DFT results

When Ir2Nb4N3 [R3m] is calculated with r2SCAN meta-GGA, the magnetic moment is 0.00 Bohr magnetons per atom. We ran r2SCAN meta-GGA on ReAlGe [P4/nmm] and found that its magnetic moment is 0.00 Bohr magnetons per atom. When CsAgHfSe2S [Pnma] is calculated with r2SCAN+rVV10, the magnetic moment is 0.00 Bohr magnetons per atom. When HfPt5Zn2 [I4/mmm] is calculated with r2SCAN meta-GGA, the magnetic moment is 0.00 Bohr magnetons per atom. We ran r2SCAN+rVV10 on Cs6In5AlF18 [P-3m1] and found that its magnetic moment is 0.00 Bohr magnetons per atom. We ran HSE06 hybrid DFT on SrZrW2N6 [C2/c] and found that its magnetic moment is 0.00 Bohr magnetons per atom. When SrAu2F8 [P2/c] is calculated with r2SCAN+rVV10, the magnetic moment is 0.00 Bohr magnetons per atom. When Fe4Ir3Al [P2_1/m] is calculated with r2SCAN meta-GGA, the magnetic moment is 1.75 Bohr magnetons per atom. We ran r2SCAN+rVV10 on PtTiS4 [P2/m] and found that its magnetic moment is 0.00 Bohr magnetons per atom. We ran r2SCAN+rVV10 on Cs2ScZr5N8 [P-3m1] and found that its magnetic moment is 0.00 Bohr magnetons per atom. When Ti9Ta3Sn3C8As3 [Pm] is calculated with DFT (PBEsol), the magnetic moment is 0.00 Bohr magnetons per atom. When Y2PdAu [Fm-3m] is calculated with r2SCAN meta-GGA, the magnetic moment is 0.00 Bohr magnetons per atom.